Au1 O3 Y1 (Pbcm); DFT (r2SCAN); modulus of elasticity in shear: 49 GPa; elastic modulus (E): 130 GPa